HSE06 gives cubic Zr₃Ag (Pm3̄n) a mean density of states in a window of roughly ±0.4 eV centred on EF of 0.833 states/eV per atom.
HISS predicts that the neutral Va_Sr defect (site 2 of 2) in trigonal Sr₃NbAl₂O₉ (P3̄m1) (supercell of 45 atoms) has a mean density of states in a window of roughly ±0.4 eV centred on EF of 0.339 states/eV per atom.
PBEsol predicts that the Mg_Ti defect (site 2 of 2) in hexagonal Ti₄InC₂P (P6̄m2) (site fraction 1/16) has a mean density of states in a window of roughly ±0.4 eV centred on EF of 0.508 states/eV per atom.
PBEsol predicts that CoPt2Al4 (R-3m) has a mean density of states in a window of roughly ±0.4 eV centred on EF of 0.255 states/eV per atom.
r2SCAN gives a neutral Sr vacancy in Sr2Au4InGa3 (P-4m2) (30-atom cell) a mean density of states in a window of roughly ±0.4 eV centred on EF of 0.428 states/eV per atom.
r²SCAN+SOC gives hexagonal Sc₆AgTe₂ (P6̄2m) a mean density of states in a window of roughly ±0.4 eV centred on EF of 0.987 states/eV per atom.
LDA predicts that Zn substituting for Si in BaSi2 (P6/mmm) (1 in 24) has a mean density of states in a window of roughly ±0.4 eV centred on EF of 0.492 states/eV per atom.
r2SCAN predicts that the neutral Va_B defect in hexagonal LaZrNi₈B₂ (P6/mmm) (supercell of 36 atoms) has a mean density of states in a window of roughly ±0.4 eV centred on EF of 0.600 states/eV per atom.
SOGGA predicts that Ba2Nb5O9 (P4/mmm) has a mean density of states in a window of roughly ±0.4 eV centred on EF of 0.198 states/eV per atom.
r2SCAN gives the neutral Ni_Nb defect in orthorhombic Nb₂NiSi₂ (Immm) (supercell of 35 atoms) a mean density of states in a window of roughly ±0.4 eV centred on EF of 0.390 states/eV per atom.
r²SCAN+SOC predicts that Y5ZrSb6 (C2/m) has a mean density of states in a window of roughly ±0.4 eV centred on EF of 0.265 states/eV per atom.
SCAN+rVV10 gives the Pb_Ru defect in B2 RuSi (Pb doping level: 25%) a mean density of states in a window of roughly ±0.4 eV centred on EF of 0.380 states/eV per atom.
HSEsol gives tetragonal TiNb₂TaC₄ (P4/mmm) a mean density of states in a window of roughly ±0.4 eV centred on EF of 0.300 states/eV per atom.
PBEsol predicts that the Be_Al defect in tetragonal CuAl₂O₄ (I4₁/amd) (site fraction 1/8) has a mean density of states in a window of roughly ±0.4 eV centred on EF of 0.464 states/eV per atom, a near-EF spin polarization of -69.00 %, a cell spin magnetic moment of 4.998 μB and a highest spin moment of any atom of 0.709 μB.
r²SCAN+rVV10+SOC gives Ba substituting for La (next to 4 Ga and 10 La) in La8FeGa2 (P-1) (1 in 24) a mean density of states in a window of roughly ±0.4 eV centred on EF of 0.902 states/eV per atom.
PBEsol predicts that the P_Bi defect in trigonal Hf₃Zr₃ZnBi₂ (P31m) (site fraction 1/12) has a mean density of states in a window of roughly ±0.4 eV centred on EF of 0.630 states/eV per atom.